Formula	Case	Method	Remark	Result
amorphous In-Ga oxide (In:Ga = 1:5)	O atom (bonded to 2 In and 1 Ga; 2.91 Å from the defect) at interstitial H (charge -1; as H on metal; nearest metals In at 1.8 Å, In at 2.0 Å, Ga at 2.8 Å, Ga at 2.8 Å and In at 3.2 Å)	r²SCAN	not checked against measurements; a learned potential made the glass; usually not the lowest form at this charge; includes a lasting rearrangement of the glass; without the cell's charged background, about 0.2 eV higher per unit of positive charge; with the core hole its sign may differ	initial-state contribution to the O 1s binding energy shift from the average over O atoms in the defect-free film -0.27 eV; initial-state oxygen 1s core-electron binding energy minus that of the same atom without the defect -0.01 eV
amorphous Ga-Zn oxide (Ga:Zn = 5:1)	O atom (neighbours Ga at 1.84 Å (which has 4 O), Ga at 1.93 Å (5 O), Zn at 1.97 Å (4 O)), defect-free, quenched sample 4	r²SCAN	not checked against measurements; a learned potential made the glass	initial-state contribution to the O 1s binding energy shift from the average over O atoms in the defect-free film -0.25 eV
amorphous indium gallium zinc oxide with an atomic ratio of In:Ga:Zn = 1:2:1	O atom (bonded to 1 Ga and 2 Zn; 3.39 Å from the defect) at an O vacancy (charge +2; the missing O was bonded to 1 In and 2 Ga; nearest metals Ga at 2.0 Å, In at 2.4 Å, Ga at 3.0 Å, Ga at 3.1 Å and Ga at 3.2 Å)	r²SCAN	not checked against measurements; a learned potential made the glass; without the cell's charged background, about 0.2 eV higher per unit of positive charge; with the core hole its sign may differ	initial-state contribution to the O 1s binding energy shift from the average over O atoms in the defect-free film -0.10 eV; initial-state oxygen 1s core-electron binding energy minus that of the same atom without the defect 0.36 eV
amorphous indium gallium zinc oxide with an atomic ratio of In:Ga:Zn = 2:3:1	O atom (bonded to 4 In; 2.50 Å from the defect) at an O vacancy with one H 6.0 Å away (charge -1; as H on metal; the missing O was bonded to 1 In and 2 Ga; the metals nearest to the vacant site are In at 2.0 Å, Zn at 2.3 Å, Ga at 2.5 Å, Ga at 3.0 Å and In at 3.1 Å)	r²SCAN	not checked against measurements; a learned potential made the glass; it may ionize in a larger cell; metals trap two of the electrons, and in HSE06 such forms are almost never as stable as charge +1; without the cell's charged background, about 0.2 eV higher per unit of positive charge; with the core hole its sign may differ	initial-state contribution to the O 1s binding energy shift from the average over O atoms in the defect-free film 0.32 eV; initial-state oxygen 1s core-electron binding energy minus that of the same atom without the defect -0.05 eV
amorphous In-Ga-Zn oxide (In:Ga:Zn = 3:2:1)	O atom (bonded to 2 Ga and 2 Zn; 3.21 Å from the defect) at an O vacancy (charge 0; the missing O was bonded to 3 In and 1 Zn; nearest metals In at 1.9 Å, Zn at 1.9 Å, In at 2.1 Å, In at 3.2 Å and Zn at 3.5 Å)	r²SCAN	not checked against measurements; a learned potential made the glass; it may ionize in a larger cell; with the core hole its sign may differ	initial-state contribution to the O 1s binding energy shift from the average over O atoms in the defect-free film 0.19 eV; initial-state oxygen 1s core-electron binding energy minus that of the same atom without the defect 0.07 eV
In-Ga-O in the amorphous phase (In:Ga at. ratio 1:1)	O atom (of a hydroxyl; neighbours Ga at 1.89 Å (which has 4 O), In at 2.16 Å (5 O), In at 2.61 Å (6 O); H at 1.040 Å; 1.04 Å from the defect) at interstitial H (charge +1; as a hydroxyl; nearest metals Ga at 2.4 Å, Ga at 2.7 Å, In at 2.8 Å, In at 2.8 Å and In at 2.8 Å)	r²SCAN	not checked against measurements; a learned potential made the glass; without the cell's charged background, about 0.2 eV higher per unit of positive charge; with the core hole its sign may differ	initial-state contribution to the O 1s binding energy shift from the average over O atoms in the defect-free film 1.09 eV; initial-state oxygen 1s core-electron binding energy minus that of the same atom without the defect 1.22 eV
amorphous indium gallium zinc oxide with an atomic ratio of In:Ga:Zn = 1:3:2	O atom (neighbours Ga at 1.91 Å (which has 4 O), Ga at 2.02 Å (5 O), Zn at 2.24 Å (4 O), In at 2.26 Å (6 O); 2.18 Å from the defect) at an O vacancy holding one H (charge +1; as H on metal; the missing O was bonded to 2 Ga and 2 Zn; nearest metals Zn at 1.7 Å, Ga at 1.9 Å, Ga at 2.3 Å, Zn at 2.4 Å and Ga at 3.4 Å)	r²SCAN	not checked against measurements; a learned potential made the glass; without the cell's charged background, about 0.2 eV higher per unit of positive charge; with the core hole its sign may differ	initial-state contribution to the O 1s binding energy shift from the average over O atoms in the defect-free film 0.02 eV; initial-state oxygen 1s core-electron binding energy minus that of the same atom without the defect 0.43 eV
amorphous indium gallium zinc oxide with an atomic ratio of In:Ga:Zn = 2:1:2	O atom (of a hydroxyl; neighbours In at 2.10 Å (which has 5 O), In at 2.20 Å (6 O); H at 1.008 Å; 1.01 Å from the defect) at interstitial H (charge +1; as a hydroxyl; nearest metals Zn at 2.5 Å, In at 2.6 Å, In at 2.7 Å, Zn at 2.9 Å and In at 3.1 Å)	r²SCAN	not checked against measurements; a learned potential made the glass; without the cell's charged background, about 0.2 eV higher per unit of positive charge; with the core hole its sign may differ	initial-state contribution to the O 1s binding energy shift from the average over O atoms in the defect-free film 0.44 eV; initial-state oxygen 1s core-electron binding energy minus that of the same atom without the defect 0.82 eV
Ga-Zn-O in the amorphous phase (Ga:Zn at. ratio 1:1)	O atom (bonded to 3 Ga; 3.33 Å from the defect) at interstitial H (charge -1; as a hydroxyl; nearest metals Zn at 2.2 Å, Zn at 2.4 Å, Ga at 2.5 Å, Ga at 3.0 Å and Ga at 3.0 Å)	r²SCAN	not checked against measurements; a learned potential made the glass; metals trap two of the electrons; includes a lasting rearrangement of the glass; without the cell's charged background, about 0.2 eV higher per unit of positive charge; with the core hole its sign may differ	initial-state contribution to the O 1s binding energy shift from the average over O atoms in the defect-free film 0.66 eV; initial-state oxygen 1s core-electron binding energy minus that of the same atom without the defect 0.28 eV
amorphous Ga2O3	O atom (bonded to 3 Ga; 2.65 Å from the defect) at an O vacancy holding one H (charge +1; as H on metal; the missing O was bonded to 3 Ga; nearest metals Ga at 1.9 Å, Ga at 2.2 Å, Ga at 2.6 Å, Ga at 2.7 Å and Ga at 2.9 Å)	r²SCAN	not checked against measurements; a learned potential made the glass; without the cell's charged background, about 0.2 eV higher per unit of positive charge; with the core hole its sign may differ	initial-state contribution to the O 1s binding energy shift from the average over O atoms in the defect-free film 0.62 eV; initial-state oxygen 1s core-electron binding energy minus that of the same atom without the defect 0.18 eV
amorphous In-Ga-Zn oxide (In:Ga:Zn = 3:1:1)	O atom (bonded to 2 In, 1 Ga and 1 Zn; 3.94 Å from the defect) at an O vacancy with one H 2.2 Å away (charge -1; as H on metal; the missing O was bonded to 4 In; the metals nearest to the vacant site are In at 1.8 Å, In at 2.0 Å, In at 2.4 Å, In at 2.6 Å and In at 3.7 Å)	r²SCAN	not checked against measurements; a learned potential made the glass; it may ionize in a larger cell; metals trap two of the electrons, and in HSE06 such forms are almost never as stable as charge +1; without the cell's charged background, about 0.2 eV higher per unit of positive charge; with the core hole its sign may differ	initial-state contribution to the O 1s binding energy shift from the average over O atoms in the defect-free film -0.27 eV; initial-state oxygen 1s core-electron binding energy minus that of the same atom without the defect -0.11 eV
In-Ga-O in the amorphous phase (In:Ga at. ratio 1:2)	O atom (bonded to 1 In and 2 Ga; 3.21 Å from the defect) at an O vacancy (charge +2; the missing O was bonded to 2 Ga; nearest metals Ga at 2.2 Å, Ga at 2.7 Å, Ga at 2.9 Å, In at 3.4 Å and In at 3.5 Å)	r²SCAN	not checked against measurements; a learned potential made the glass; without the cell's charged background, about 0.2 eV higher per unit of positive charge; with the core hole its sign may differ	initial-state contribution to the O 1s binding energy shift from the average over O atoms in the defect-free film 0.33 eV; initial-state oxygen 1s core-electron binding energy minus that of the same atom without the defect -0.14 eV